Calculated properties

1. wurtzite GaN, beryllium substitutional on gallium, charge -1, C3v symmetry: PBEsol at r2SCAN's lattice interatomic distance d_Be–N from the defect Be, averaged over 4 adjacent N atoms 1.825 Å